1. MnTe2O6 [P21/c]: PBE theoretical band gap 1.70 eV
2. AuBaF [P4/nmm]: PBE theoretical band gap 1.54 eV
3. ReW2B2 [P4/mnc]: r²SCAN theoretical band gap 0.00 eV
4. Al2TeSe2 [I41md]: HSE06 theoretical band gap 3.29 eV
5. VAgRb2Se4 [Fddd]: HSE06 theoretical band gap 1.97 eV
6. RhBO3 [R-3c]: PBE theoretical band gap 1.09 eV
7. TcCrMn2O6 [P1]: r2SCAN+U theoretical band gap 0.55 eV
8. Bi2SCl [R-3m]: HSE06 theoretical band gap 0.00 eV